DFT results

Within optB86b-vdW on r2SCAN geometries, vacancy-mediated Mg diffusion in hafnium nitride [#225] (Hf-site substitutional–vacancy pair, vacancy also on the Hf site) (remark: not checked against measurements; activation energies built on it missed their lab check) is found to have a migration barrier (in all three dimensions) of 4.44 eV and a top of the highest hop in which the guest moves (above the lowest guest-vacancy pair) of 2.43 eV.
Within DFT-r2SCAN, interstitial Sn diffusion in iridium monosilicide [#62] (lattice parameters b < a < c) (remark: not checked against measurements) is found to have a migration barrier (along [010]) of 2.44 eV, a migration barrier (in all three dimensions) of 2.68 eV and a solution energy at the highest saddle (against bulk Sn) of 5.18 eV.
Vacancy-mediated Cr diffusion in dinickel silicide [#62] (at a Ni lattice site with a paired Ni vacancy, cell axes ordered b < a < c) was studied in PBEsol on r2SCAN geometries (remark: not checked against measurements; activation energies built on it missed their lab check), where its migration barrier (along [010]) equals 1.44 eV, its upper bound on the migration barrier (within the (100) plane) equals 1.78 eV, its upper bound on the migration barrier (in all three dimensions) equals 1.96 eV and its top of the highest hop in which the guest moves (above the lowest guest-vacancy pair) equals 1.25 eV.
Within optB86b-vdW on r2SCAN geometries, Sn migration by the interstitial mechanism in Ti2AlC [P63/mmc] (remark: not checked against measurements) is found to have a migration barrier (within the (001) plane) of 1.13 eV, a upper bound on the migration barrier (in all three dimensions) of 9.41 eV and a solution energy at the highest saddle (against bulk Sn) of 1.38 eV.
Hf migration by the vacancy mechanism in Mo3Si [Pm-3n] (on Mo's site, paired with a vacancy of Mo) was studied in DFT-r2SCAN (remark: not checked against measurements; activation energies built on it missed their lab check), where its migration barrier (in all three dimensions) equals 3.71 eV and its top of the highest hop in which the guest moves (above the lowest guest-vacancy pair) equals 3.71 eV.
Cd migration by the vacancy mechanism in VN [P-6m2] (on N's site, paired with a vacancy of N) was studied in DFT-r2SCAN (remark: not checked against measurements; a structure wasn't relaxed in its final electronic state; an upper bound; activation energies built on it missed their lab check), where its migration barrier (within the (001) plane) equals 3.69 eV, its upper bound on the migration barrier (in all three dimensions) equals 4.00 eV and its top of the highest hop in which the guest moves (above the lowest guest-vacancy pair) equals 1.64 eV.
Interstitial Re diffusion in ruthenium monosilicide [#221] was studied in DFT-r2SCAN (remark: not checked against measurements), where its migration barrier (in all three dimensions) equals 1.41 eV, its solution energy at the highest saddle (against bulk Re) equals 9.20 eV, its energy of the true interstitial above the lowest form, where it takes a host atom's site equals 0.93 eV and its migration barrier as a true interstitial, never resting on a host atom's site equals 0.48 eV.
Within DFT-r2SCAN, vacancy-mediated Au diffusion in IrAl [#221] (Ir-site substitutional–vacancy pair, vacancy also on the Ir site) (remark: not checked against measurements; the ideal crystal is unstable in this method; an upper bound; activation energies built on it missed their lab check) is found to have a migration barrier (in all three dimensions) of 4.66 eV and a top of the highest hop in which the guest moves (above the lowest guest-vacancy pair) of 2.48 eV.
Vacancy-mediated Hf diffusion in OsAl [#221] (Al-site substitutional–vacancy pair, vacancy also on the Al site) was studied in DFT-r2SCAN (remark: not checked against measurements; activation energies built on it missed their lab check), where its migration barrier (in all three dimensions) equals 4.47 eV and its top of the highest hop in which the guest moves (above the lowest guest-vacancy pair) equals 4.47 eV.
Within DFT-r2SCAN, diffusion of the Ti vacancy along the Σ17 (410)[001] symmetric tilt grain boundary in rock-salt TiN (remark: not checked against measurements) is found to have a migration barrier (along [001]) of 2.99 eV, a migration barrier (along [1-40]) of 3.69 eV, a migration barrier in the easiest direction minus the bulk's of -0.88 eV and a migration barrier in the easiest direction minus the bulk's, plus the segregation energy of -1.48 eV.
Within DFT-r2SCAN, interstitial F transport along the Σ5 (310)[001] symmetric tilt grain boundary of CsCl-prototype NiAl (remark: not checked against measurements) is found to have a migration barrier (along [001]) of 0.77 eV.
Within RPBE, diffusion of the interstitial N along the coherent interface of C54 TiSi2(001) with O-terminated α-quartz SiO2(0001) (0.1° twist, 1:1 matching of 2D unit cells, -2.9% and -3.4% strain on the SiO2 side, axes a, b, c in order of increasing length) (remark: the same calculation in r2SCAN missed its lab check; an idealized interface) is found to have a migration barrier (along [110]) of 2.16 eV, a migration barrier (in the plane, perpendicular to [110]) of 1.97 eV, a migration barrier in the easiest direction minus the bulk's of 1.14 eV and a migration barrier in the easiest direction minus the bulk's, plus the segregation energy of -1.11 eV.